Computed values

Task: estimate the LC-ωPBE-D3(BJ)/SMD//B3LYP-D4 result for water attack facilitated by H3PO4(aq) on the SiN_x model cluster SiF3-NH2 with rupture of the Si–N bond (extra explicit waters: 3, etchant: 1 M, mechanism: associative, path: alternative to the lowest found) (remark: this method missed its lab check; ωB97M-V's Si-N barriers are far below those from measured etch rates).
Answer: Gibbs free energy of activation ΔG‡ at 25 °C for the greatest climb from the reactants or any previously reached minimum 75.2 kJ mol⁻¹

Task: estimate the hybrid DFT (HSE06) result for Ni on Ti's site in anatase TiO2 in I41/amd (in its lowest form at each charge) (remark: not checked against measurements).
Answer: (2-/-) defect level above the top of the valence band 1.60 eV, ∂(ε(-1/-2) − E_VBM)/∂P 30 meV/GPa and d[EC − ε(-1/-2)]/dP -31 meV/GPa

Task: estimate the DFT (r2SCAN) result for a Mo interstitial defect in ferroelectric LiTaO3 (remark: the guest may have taken a host atom's site).
Answer: Bader charge of the Mo atom in charge state +6 2.90 e, Bader charge of the Mo atom in charge state +5 2.63 e, Bader charge of the Mo atom in charge state +4 2.31 e, Bader charge of the Mo atom in charge state +3 1.95 e and Bader charge of the Mo atom in charge state +2 1.71 e

Q: What does DFT (r2SCAN) give for a Zn atom (bonded to 4 O; to 5 O without the defect; 2.90 Å from the defect) at an O vacancy holding two H (charge +2; as one H on metal and a hydroxyl; the missing O was bonded to 2 Ga and 2 Zn; nearest metals Ga at 1.8 Å, Zn at 2.6 Å, Zn at 2.9 Å, Ga at 3.0 Å and Zn at 3.1 Å) in amorphous Ga-Zn mixed oxide with a molar Ga-to-Zn ratio of 1:1 (remark: such values missed their lab check; a learned potential made the glass; the sign means little, as η is near 1)?
A: The ⁶⁷Zn quadrupole coupling C_Q (eQV_zz/h) is -15.0 MHz and the quadrupolar asymmetry is 0.98.

Task: estimate the ωB97M-V//r²SCAN+rVV10 result for a full inhibitor layer of iodoethane (bound by EtI + H* → C2H5* + HI) on amorphous Al2O3 surface with an OH density of 7.2 nm⁻² (supercell area 1.11 nm², surface density 4.5 molecules per nm²) (remark: r2SCAN+rVV10 missed its lab check on layers' densities and losses; one patch of a glass that a learned potential made; the full layer is unfavourable at 200 °C and 100 Pa; the slab has a lower form).
Answer: mean reaction energy per molecule 0.28 eV and adsorption reaction energy of the weakest-bound molecule in the layer (negative = exothermic) 0.32 eV

Task: estimate the LAK result for filled skutterudite LaOs4P12 in Im-3, cubic (r2SCAN-relaxed structure).
Answer: specific Sharvin conductance, (001) plane 0.169 ×10¹⁵ S/m², specific Sharvin conductance, (110) plane 0.175 ×10¹⁵ S/m² and specific Sharvin conductance, (111) plane 0.180 ×10¹⁵ S/m²

Task: estimate the PBEsol + Boltzmann transport with electron-phonon scattering result for LiCu2Ge in Fm-3m, cubic (remark: the same calculation in r2SCAN missed its lab check on Hall coefficients for a constant mean free path).
Answer: 295 K ordinary Hall coeff. (low field, − for electrons, + for holes) 1.26 ×10⁻¹⁰ m³/C and 295 K carrier Hall mobility (phonon scattering only) 19 cm² V⁻¹ s⁻¹

Q: What does hybrid DFT (HSE06) give for a Si atom (bonded to 3 O at 1.53 to 1.55 Å; 2.5 Å from the defect's centre; 4.2 Å into the amorphous SiO2 from the interface) at an O vacancy (charge +2; 2.7 Å into the amorphous SiO2 from the interface) in a stack of layer of SiO2 on top of Si3N4 (remark: one small model of the interface)?
A: The ground-state IAO charge of Si is 1.94 e.

Task: estimate the ωB97M-V/C-PCM//B3LYP-D4 result for Si-N bond scission by aqueous H3PO4 in Si(NH2)2F-NHSiH3 (a model cluster for Si3N4) (associative attack at 1 molar etchant, with 2 more water molecules included explicitly) (remark: this method missed its lab check).
Answer: relative free energy ΔG of the adduct INT3 at 25 °C with the separated reactants as reference -55.1 kJ mol⁻¹, Gibbs free energy change from the separated reactants to the fourth intermediate (an adduct) at 25 °C -57.1 kJ mol⁻¹, G_rel of the 5th intermediate (adduct, T = 25 °C, referenced to separated reactants) -72.9 kJ mol⁻¹, ΔG(TS6, Si–N cleavage) vs. separated reactants at 25 °C -63.3 kJ mol⁻¹ and free energy of the product complex with respect to the isolated reactants at 25 °C -79.8 kJ mol⁻¹

Q: What does r²SCAN-D4//PBE0-D3(BJ) give for the gas-phase reaction Si(NMe2)(OMe)3 → SiH(OMe)3 + MeN=CH2 (remark: not checked against measurements)?
A: The ΔH_rxn at 298 K is 170.2 kJ mol⁻¹.

Task: estimate the transition-state theory on HSE06-D3(BJ)//r²SCAN+rVV10 result for the reaction SnCl4(g) + H* → SnCl3* + HCl(g) (exchange with a surface group; the two bonds swap partners) at a surface Ge atom next to Si on H-terminated Si(001)-(2×1) (cell cross-section 2.36 nm² parallel to the surface) (remark: not checked against measurements; a lower path may exist).
Answer: common logarithm of the barrier-crossing frequency per free site, in s⁻¹, from the gas at 1 Torr and 400 °C -3.5, common logarithm of the barrier-crossing frequency per free site, in s⁻¹, from the gas at 1 Torr and 600 °C -2.1, common logarithm of the barrier-crossing frequency per free site, in s⁻¹, from the gas at 1 Torr and 800 °C -1.2, common logarithm of the barrier-crossing frequency per free site, in s⁻¹, from the gas at 1 Torr and 1000 °C -0.6, log10 of the rate constant in s⁻¹ from the adsorbed state at 400 °C 4.0 and log10 of the rate constant in s⁻¹ from the adsorbed state at 600 °C 6.1

Task: estimate the harmonic transition-state theory on RPBE//rev-vdW-DF2 result for CCHC(C)CHO* → CCHC(C)CO* + H* on Ru(10-11).
Answer: log10(kf/s⁻¹) at 200 °C 5.1, log10(kf/s⁻¹) at 300 °C 6.5, log10(kf/s⁻¹) at 400 °C 7.6 and 300 °C reverse rate constant per site at unit coverages, log10(k/s⁻¹) 5.3

Q: What does RPBE give for H diffusion in fcc Rh (bulk) (remark: the same calculation in r2SCAN missed its lab check)?
A: The relative stability of substitutional H (energy above the lowest-energy H state there) is 1.29 eV and the relative energy of interstitial H, referenced to the most stable H state there is 0.00 eV.

Task: estimate the HSE06 on r²SCAN geometries result for an O atom (neighbours Zn at 1.92 Å (which has 4 O), In at 2.08 Å (5 O), In at 2.08 Å (5 O); 3.91 Å from the defect) at an O vacancy (charge 0; the missing O was bonded to 2 In and 2 Zn; nearest metals In at 1.4 Å, Zn at 1.8 Å, In at 2.4 Å, Zn at 2.8 Å and In at 3.8 Å) in amorphous InGaZnO4 (a-InGaZnO4) (remark: such values missed their lab check; a learned potential made the glass).
Answer: nuclear quadrupole coupling constant C_Q of ¹⁷O -3.12 MHz and quadrupolar asymmetry 0.46

Task: estimate the r²SCAN+rVV10 result for the reaction MoCl5 → MoCl5* (between the inhibitors) at a full inhibitor layer of butanethiol (bound by BuSH → C4H9S* + ½ H2; 5.9 per nm²), less one molecule per cell, on clean (110) facet of Mo (cell footprint 1.54 nm²) (remark: not checked against measurements; the adsorbed precursor is ionized, so this holds only at about one per cell; the inhibitors move aside, over an unknown barrier; the top may be a constrained point on the way into the layer).
Answer: reaction barrier from the adsorbed state 0.58 eV

Q: What does ωB97M-V//ωB97X-D3(BJ) give for the gas-phase dissociative ionization e⁻ + nacnac → CH3NC(CH3)CHC(CH3)N + CH3⁺ + 2 e⁻ (parent molecule: the neutral radical of the N,N'-dimethyl-2,4-pentanediiminato ligand) (remark: not checked against measurements)?
A: The thermodynamic threshold energy at 0 K is 12.76 eV.

Task: estimate the scalar-relativistic MP2 result for an isolated pair of neutral Ge and Mo atoms (lowest electronic state found, head-on collision, by centre-of-mass energy) (remark: not checked against measurements).
Answer: closest-approach distance at 1 eV 1.854 angstrom, closest-approach distance at 3 eV 1.761 angstrom, closest-approach distance at 10 eV 1.578 angstrom, closest-approach distance at 30 eV 1.362 angstrom, closest-approach distance at 100 eV 1.091 angstrom and closest-approach distance at 300 eV 0.845 angstrom

Q: What does RPBE on rescaled rev-vdW-DF2 geometries give for Ga in place of one Al atom in the top plane of the Al-terminated Al3Ti(110) surface (remark: the same calculation in rev-vdW-DF2 missed its lab check on pure metals)?
A: The formation energy of substitutional Ga at the Al site relative to GaH3(g) − 3/2 H2(g) and Al(s) is -1.41 eV and the E_seg (vs. equivalent site 5.4 Å deep, negative when this site is preferred) is -0.31 eV.

Task: estimate the ωB97X-D3(BJ) result for gaseous Mo(NCMe)⁻ (sextet, anion of: (acetonitrile)molybdenum) (remark: a ground state's spin is unsure).
Answer: distance between the molybdenum and nitrogen atoms 2.055 angstrom

Q: What does scalar-relativistic r²SCAN give for the isolated neutral Cd–Ta diatomic system (lowest-lying state found, classical elastic scattering, repulsive part of the interaction, vs. relative kinetic energy) (remark: not checked against measurements)?
A: The momentum-transport cross section for collisions at 100 eV is 5.29 Å², the momentum-transport cross section for collisions at 300 eV is 3.42 Å², the momentum-transport cross section for collisions at 1000 eV is 2.00 Å² and the momentum-transport cross section for collisions at 3000 eV is 1.13 Å².

Q: What does DFT-PBEsol give for an isolated 0.9 nm thick (111) slab of Pt in Fm-3m, cubic (4 monolayers)?
A: The relaxed interlayer distance between layers 1 and 2 from the top is 2.265 angstrom, the relaxed interlayer distance between layers 2 and 3 from the top is 2.239 angstrom and the relaxed interlayer distance between layers 3 and 4 from the top is 2.265 angstrom.

Task: estimate the ωB97M-V//r²SCAN+rVV10 result for the reaction ZnI2* → Zn vacancy + ZnI2(g) at a top Zn atom (originally bonded to 4 F and 1 O) on F-terminated wurtzite ZnO(10-10) with 11.9 F/nm² (simulation cell with a 1.34 nm² cross-section parallel to the surface) (remark: not checked against measurements; a state may be metastable; the surface is metastable, as it has a lower form).
Answer: E_des of the etch product 2.49 eV

Q: What does r²SCAN+rVV10 give for Ru_6 cluster adsorbed on W(110) (energetically preferred 3D or upright adsorption geometry)?
A: The shortest Ru-Ru internuclear distance in the cluster is 2.47 angstrom, the shortest adsorbate–W(surface) distance is 2.39 angstrom, the Bader charge transfer from the cluster to the support (positive when the cluster loses electrons) is -2.16 e, the ms of the cluster (Hirshfeld, net) is 2.5 μB and the adhesion energy relative to the free cluster frozen in its supported geometry (positive = bound) is 21.98 eV.

Q: What does r²SCAN-D4//ωB97X-D3(BJ) give for the reactant complex of the gas-phase abstraction Ir(EtCp)(chd) + H → Ir(cyclo[C(CH2CH2)CHCHCHCH])(chd) + H2 (doublet; chd: 1,3-cyclohexadiene) (remark: not checked against measurements)?
A: The H(298 K) − ΣH(free reactants, 298 K) is -3.8 kJ mol⁻¹.